Within transition-state theory on r²SCAN+rVV10, the reaction SiH3Cl → SiH3* + Cl* on amorphous Al2O3 film surface with an areal OH density of 7.2/nm² (lateral cell area 1.11 nm², under 10 Pa of gas) (remark: this method missed its lab check on sticking probabilities; a lower path may exist; a product has no bond to the surface, and might desorb; includes a surface proton's move; one patch of a glass that a learned potential made; the product can fall back, so it assumes a further step that takes 1 s; the slab has a lower form; with estimated vibrations) is found to have a log10 of the net rate per site in s⁻¹ at 150 °C, for this reaction in the absence of competing ones of -3.9, a log10 of the net rate per site in s⁻¹ at 250 °C, for this reaction in the absence of competing ones of -4.0, a log10 of the net rate per site in s⁻¹ at 350 °C, for this reaction in the absence of competing ones of -5.5 and a log10 of the net rate per site in s⁻¹ at 450 °C, for this reaction in the absence of competing ones of -6.6.

Within transition-state theory on optB88-vdW//r²SCAN+rVV10, the reaction HfCp(NMe2)3 → C11H22HfN3* + H* (by C-H scission; HfCp(NMe2)3 = (cyclopentadienyl)tris(dimethylamido)hafnium) at a full inhibitor layer of iodoethane (bound by EtI → C2H4* + I* + ½ H2; 2.7 per nm²), less one molecule per cell, on bare W(110) (1.48 nm² cell, gas at 10 Pa) (remark: not checked against measurements; an unconfirmed saddle; assumes that the H is carried off; the inhibitors move aside, over an unknown barrier; the reference layer relaxed to a lower form; with estimated vibrations) is found to have a log10 of the net rate per site in s⁻¹ at 150 °C, for this reaction in the absence of competing ones of -0.6, a log10 of the net rate per site in s⁻¹ at 250 °C, for this reaction in the absence of competing ones of -1.8 and a log10 of the net rate per site in s⁻¹ at 350 °C, for this reaction in the absence of competing ones of -2.7.

The reaction O-H* + Ru(dmbd)(CO)3 → O-Ru(CO)3(dmbd·H)* (Ru(dmbd)(CO)3 = tricarbonyl(2,3-dimethylbutadiene)ruthenium) at a full inhibitor layer of butylphosphonic acid (bound by BuPO3H2 + OH* → PC4H10O3* + H2O; 3.4 per nm²) on amorphous SiO2 with 4.1 OH per nm² (1.45 nm² cell, gas at 10 Pa) was studied in transition-state theory on HSE06-D3(BJ)//r²SCAN+rVV10 (remark: not checked against measurements; from a constrained structure, not a true saddle; one patch of a glass that a learned potential made; the final products' energy is unknown; the slab has a lower form; with estimated vibrations), where its log10 of the net rate per site in s⁻¹ at 150 °C, for this reaction in the absence of competing ones equals -58.3, its log10 of the net rate per site in s⁻¹ at 250 °C, for this reaction in the absence of competing ones equals -47.4 and its log10 of the net rate per site in s⁻¹ at 350 °C, for this reaction in the absence of competing ones equals -39.9.

The reaction Ru(tmm)(CO)3 → RuC7H6O3(NH2)* (in which the surface's Si-N bond parts, with what it took from the surface in brackets; Ru(tmm)(CO)3 = tricarbonyl(trimethylenemethane)ruthenium) on amorphous Si3N4 with 4.3 NH2 and 4.3 NH per nm² (1.16 nm² cell, gas at 10 Pa) was studied in transition-state theory on HSE06-D3(BJ)//r²SCAN+rVV10 (remark: r2SCAN+rVV10 missed its lab check on sticking probabilities; its edge-sharing tetrahedra may be unusually reactive; one patch of a glass that a learned potential made; the product can fall back, so it assumes a further step that takes 1 s; the slab has a lower form; with estimated vibrations), where its log10 of the net rate per site in s⁻¹ at 150 °C, for this reaction in the absence of competing ones equals -13.5, its log10 of the net rate per site in s⁻¹ at 250 °C, for this reaction in the absence of competing ones equals -11.4, its log10 of the net rate per site in s⁻¹ at 350 °C, for this reaction in the absence of competing ones equals -10.2 and its log10 of the net rate per site in s⁻¹ at 450 °C, for this reaction in the absence of competing ones equals -10.6.

The reaction RuCp2 → C10H9Ru* + H* (by C-H scission; RuCp2 = bis(cyclopentadienyl)ruthenium) at a full inhibitor layer of ethanol (bound by EtOH → C2H5O* + ½ H2; 5.7 per nm²) on Ru (0001), bare (lateral cell area 1.57 nm², under 10 Pa of gas) was studied in transition-state theory on optB88-vdW//r²SCAN+rVV10 (remark: not checked against measurements; an unconfirmed saddle; assumes that the H is carried off; the inhibitors move aside, over an unknown barrier; with estimated vibrations), where its log10 of the net rate per site in s⁻¹ at 150 °C, for this reaction in the absence of competing ones equals -8.6, its log10 of the net rate per site in s⁻¹ at 250 °C, for this reaction in the absence of competing ones equals -7.0 and its log10 of the net rate per site in s⁻¹ at 350 °C, for this reaction in the absence of competing ones equals -5.9.

Within transition-state theory on r²SCAN+rVV10, the reaction O-H* + Hf(NMe2)4 → O-Hf(NMe2)3* + HNMe2 (Hf(NMe2)4 = tetrakis(dimethylamido)hafnium) at a full inhibitor layer of acetylacetone (enol) (bound by Hacac + OH* → C5H7O2* + H2O; 3.3 per nm²), less one molecule per cell, on amorphous HfO2 film surface with an areal OH density of 6.7/nm² (lateral cell area 1.19 nm², under 10 Pa of gas) (remark: not checked against measurements; a surface atom is drawn up, over an unknown barrier; an unconfirmed saddle; one patch of a glass that a learned potential made; with estimated vibrations) is found to have a log10 of the net rate per site in s⁻¹ at 150 °C, for this reaction in the absence of competing ones of -14.8, a log10 of the net rate per site in s⁻¹ at 250 °C, for this reaction in the absence of competing ones of -13.2 and a log10 of the net rate per site in s⁻¹ at 350 °C, for this reaction in the absence of competing ones of -12.1.

Within transition-state theory on rev-vdW-DF2//r²SCAN+rVV10, the reaction MoOF4 → MoOF3* + F* at a full inhibitor layer of acetylacetone (enol) (bound by Hacac → C5H7O2* + ½ H2; 3.3 per nm²) on Mo (110), bare (lateral cell area 1.54 nm², under 10 Pa of gas) (remark: not checked against measurements; each molecule is taken to wait as the bound ion; from a constrained structure, not a true saddle; other bonds change too; the adsorbed precursor is ionized, so this holds only at about one per cell; the product can fall back, so it assumes a further step that takes 1 s; the top may be a constrained point on the way into the layer; with estimated vibrations) is found to have a log10 of the net rate per site in s⁻¹ at 250 °C, for this reaction in the absence of competing ones of -9.4, a log10 of the net rate per site in s⁻¹ at 400 °C, for this reaction in the absence of competing ones of -10.2 and a log10 of the net rate per site in s⁻¹ at 550 °C, for this reaction in the absence of competing ones of -10.8.

The reaction AlMe2(OiPr) → C5H12AlO* + H* (by C-H scission; AlMe2(OiPr) = isopropoxodimethylaluminium) at a full inhibitor layer of butanethiol (bound by BuSH → C4H9S* + ½ H2; 6.1 per nm²) on Cu (111), bare (lateral cell area 1.48 nm², under 10 Pa of gas) was studied in transition-state theory on optB88-vdW//r²SCAN+rVV10 (remark: not checked against measurements; a surface atom is drawn up, over an unknown barrier; from a constrained structure, not a true saddle; the final products' energy is unknown; with estimated vibrations), where its log10 of the net rate per site in s⁻¹ at 150 °C, for this reaction in the absence of competing ones equals -29.4, its log10 of the net rate per site in s⁻¹ at 250 °C, for this reaction in the absence of competing ones equals -24.0 and its log10 of the net rate per site in s⁻¹ at 350 °C, for this reaction in the absence of competing ones equals -20.4.